Simulation summary

When Mo3Lu on amorphous HfO2 is calculated with r2SCAN with HSE06 band edges (remark: a learned potential made the glass; doubtful), the EF − Ev at the interface is 4.37 eV. We ran r2SCAN with hybrid band edges on amorphous Ta0.6Zr0.4O2.3 on 4H-SiC (remark: a learned potential made the glass) and found that its valence band offset (VBO, barrier for holes) is 2.04 eV.